clean (110) surface of tungsten, reaction MoCp2H2 → MoH(C5H5)2* + H* (MoCp2H2 = bis(cyclopentadienyl)dihydridomolybdenum) at a full inhibitor layer of acetylacetone (enol) (bound by Hacac → C5H7O2* + ½ H2; 2.7 per nm²), less one molecule per cell,, 1.48 nm² periodic slab, gas held at 10 Pa by transition-state theory on rev-vdW-DF2//r2SCAN+rVV10 (remark: not checked against measurements; an unconfirmed saddle; with estimated vibrations) -> log10 of the reverse rate constant in s⁻¹ (250 °C) 12.6, log10 of the reaction probability per collision (250 °C) 0.0
clean (001) surface of C54-TiSi₂, reaction [C4H9O3P]H* + Hf(NMe2)4 → [C4H9O3P]Hf(NMe2)3* + HNMe2 (Hf(NMe2)4 = tetrakis(dimethylamido)hafnium) at a full inhibitor layer of butylphosphonic acid (bound by BuPO3H2 → PC4H10O3* + H*; 3.8 per nm²), less one molecule per cell,, 1.57 nm² periodic slab, gas held at 10 Pa by transition-state theory on r2SCAN+rVV10 (remark: not checked against measurements; a chelated product may be lower; from a constrained structure, not a true saddle; the slab has a lower form; the true top may be higher; with estimated vibrations) -> log10 of the reverse rate constant in s⁻¹ (250 °C) -1.6
a-InGaZnO₄ slab with 6.9 surface OH per nm², reaction O-H* + HfCl4 → O-HfCl3* + HCl, 1.16 nm² periodic slab, gas held at 10 Pa by transition-state theory on optB88-vdW//r2SCAN+rVV10 (remark: r2SCAN+rVV10 missed its lab check on sticking probabilities; one patch of a glass that a learned potential made; the slab has a lower form) -> log10 of the reverse rate constant in s⁻¹ (250 °C) 10.4, log10 of the reaction probability per collision (250 °C) 0.0
wz-CoO(0001) with 5.7 bridging OH nm⁻², as a model of the native oxide on cobalt, reaction HfCl4 → HfCl3* + Cl*, 1.40 nm² periodic slab, gas held at 10 Pa by transition-state theory on optB88-vdW//r2SCAN+rVV10 (remark: r2SCAN+rVV10 missed its lab check on sticking probabilities; this method nearly closes the oxide's gap) -> log10 of the reverse rate constant in s⁻¹ (250 °C) 5.0, log10 of the reaction probability per collision (250 °C) 0.0
clean (111) surface of copper, reaction Ta(NMe2)5 → C10H29N5Ta* + H* (by C-H scission; Ta(NMe2)5 = pentakis(dimethylamido)tantalum) at a full inhibitor layer of acetic acid (bound by AcOH → C2H3O2* + ½ H2; 6.7 per nm²), 1.48 nm² periodic slab, gas held at 10 Pa by transition-state theory on rev-vdW-DF2//r2SCAN+rVV10 (remark: not checked against measurements; a higher saddle may lie on the way; a product has no bond to the surface, and might desorb; the inhibitors move aside, over an unknown barrier; with estimated vibrations) -> log10 of the reverse rate constant in s⁻¹ (250 °C) 2.3
a-TiO₂ slab with 4.1 surface OH per nm², reaction O-H* + Ru(PhEt)(Et-chd) → O-Ru(PhEt)(Et-chd·H)* (Ru(PhEt)(Et-chd) = (1-ethyl-1,4-cyclohexadiene)(ethylbenzene)ruthenium), 1.46 nm² periodic slab, gas held at 10 Pa by transition-state theory on r2SCAN+rVV10 (remark: this method missed its lab check on sticking probabilities; a higher saddle may lie on the way; a lower path may exist; one patch of a glass that a learned potential made; the saddle covers only part of the step) -> log10 of the reverse rate constant in s⁻¹ (250 °C) 4.8
clean (0001) surface of ruthenium, reaction C2H5O* + H2 → EtOH + H* at a full inhibitor layer of ethanol (bound by EtOH → C2H5O* + ½ H2; 5.7 per nm²), 1.57 nm² periodic slab, gas held at 10 Pa by transition-state theory on optB88-vdW//r2SCAN+rVV10 (remark: r2SCAN+rVV10 missed its lab check on layers' densities and losses; a barrierless path may exist; a higher saddle may lie on the way) -> log10 of the reverse rate constant in s⁻¹ (250 °C) 7.1, log10 of the reaction probability per collision (250 °C) -4.8
amorphous SiO2 with 4.1 OH per nm², reaction O-H* + Hf(NMe2)4 → O-Hf(NMe2)3* + HNMe2 (Hf(NMe2)4 = tetrakis(dimethylamido)hafnium) at a full inhibitor layer of 1,2,4-triazole (bound by triazole + OH* → C2H2N3* + H2O; 3.4 per nm²), less one molecule per cell,, 1.45 nm² cell, gas at 10 Pa by transition-state theory on optB88-vdW//r2SCAN+rVV10 (remark: not checked against measurements; from a constrained structure, not a true saddle; one patch of a glass that a learned potential made; the slab has a lower form; with estimated vibrations) -> log10 of the reverse rate constant in s⁻¹ (250 °C) 11.6, log10 of the reaction probability per collision (250 °C) 0.0